DFT results

## ZrSn$_3$S$_8$, isolated sheet
DFT-LDA results
calculated smallest direct gap: 0.692 eV